B1 ScP (111), terminated by a half layer of Sc, with P beneath by DFT (r2SCAN) => shift of the outer Sc atoms toward the vacuum, relative to the slab midplane -0.46 Å
ZrIrSi (zirconium iridium silicide) in #62, (001) surface plane, Zr-terminated, with Si beneath by DFT (r2SCAN) => shift of the outer Zr atoms toward the vacuum, relative to the slab midplane -0.10 Å